Computed values

Q: What does PBEsol give for Si: silicon with 2 C added and 4 Si removed, in charge state −2, structure 5bc00c?
A: The E$_{rel}$ (start = 0) is -0.65 eV.

Q: What does r²SCAN give for HfO2: monoclinic HfO2 with 2 F and 1 N added, and 2 O removed, in charge state −1, structure 3e4e06?
A: The E$_{rel}$ (start = 0) is -1.13 eV.

Task: estimate the PBEsol result for SiO2: α-quartz with 1 N and 2 Si added, and 1 O removed, in charge state −1, structure 374027.
Answer: E$_{rel}$ (start = 0) -4.75 eV